First-principles data

Calculations on AgCu8Mg16In7Se32 (P1) with r2SCAN+rVV10 yield a bulk modulus of 55 GPa.

Calculations on the (20-1) SbB3O6 surface (C2) with r2SCAN+rVV10 yield a surface energy of 0.78 J/m².

Calculations on CrB-type NdGa with r2SCAN+rVV10 yield a shear modulus of 33 GPa and a Young's modulus of 83 GPa.

Calculations on the (110) AgAlTe2 surface (I-42d) with r2SCAN+rVV10 yield a semilocal ionisation energy of 5.38 eV and a semilocal electron affinity of 3.67 eV.